clean Ge(001)-2×1 at an in-plane strain of +1.5%, reaction SiH2Cl2(g) → SiH2Cl* + Cl* (dissociative adsorption; the two halves go to facing atoms of two dimer rows) at whichever two nearby dimer atoms give the lowest path (bare Ge and bare Ge), surface supercell of 2.64 nm² / transition-state theory on RPBE//r2SCAN+rVV10 (remark: r2SCAN+rVV10 missed its lab check on barriers) / log10 of the rate of crossing the barrier in s⁻¹ (from the gas at 1 Torr, per free site, 300 °C) -3.5 / log10 of the rate of crossing the barrier in s⁻¹ (from the gas at 1 Torr, per free site, 400 °C) -2.8 / log10 of the rate of crossing the barrier in s⁻¹ (from the gas at 1 Torr, per free site, 500 °C) -2.3